Simulation summary

crystal  system  functional  remark  ΔE_B(Zr 3d) relative to Zr_Hf (q = 0) [eV]
m-HfO2  Zr_Hf-V_O complex, charge -2, on the O site with 4 Hf at 2.14 to 2.25 Å, atom: Zr with 6 O at 2.11 to 2.30 Å, part of the defect  PBEsol ΔSCF on r²SCAN geometries  such values missed their lab check, which had only other elements; the ground state's spin is unsure; less sure, as charge may have moved towards the hole  -2.73